Simulation summary

## BaPbO2 (P21/c)
r2SCAN results
calculated band gap Eg: 2.87 eV

## coesite (silica)
r2SCAN+rVV10 results
ΔEf: -3.05 eV/atom
observed: formation enthalpy = -907.6 kJ/mol (coesite, 298 K)

## LiTaIr2 (Fm-3m)
r2SCAN results
shear modulus μ: 114 GPa
Young's modulus: 296 GPa

## Li2ZnGeC6 (P-6m2)
r2SCAN results
mean atomic volume: 13.2 Å³ per atom

## Ni2W4O11Te2 (I4/mmm)
r2SCAN results
shear modulus μ: 73 GPa
Young's modulus: 185 GPa

## LiTb4Ni (F-43m), (311) surface, no spin
r2SCAN results
surface formation energy: 1.05 J m-2

## Sc6Cu16Si7 (Fm-3m)
LDA results
mean atomic volume: 13.0 Å³ per atom

## SrAgAuSnS4 (I-4)
r2SCAN+rVV10 results
ρ: 5.71 g/cm³
energy relative to competing phases: 101 meV per atom
cohesive energy: 3.87 eV/atom
DOS at the Fermi level: 0.04 per eV per atom

## ScCo2Al (Fm-3m)
r2SCAN results
mean formation energy of a set of vacancies: 1.36 eV

## V4Os (I4/m), reaction: uptake_O2
the RPA on a reaction (on r2SCAN's orbitals, with some energies from r2SCAN) results
remark: from its rivals
exothermicity of O2 uptake (RPA): 7.96 eV per molecule

## scheelite-type barium tungstate
r2SCAN+rVV10 results
calculated band gap Eg: 5.20 eV

## Ca16SmCu31O64 (P-1)
r2SCAN+U results
energy relative to competing phases: 21 meV per atom